- vanadium pentoxide (space group P2), non-spin-polarized: r2SCAN+rVV10 formation energy -2.46 eV per atom; vs expt.: V2O5 (Pmmn): formation enthalpy = -1552 kJ/mol (298 K)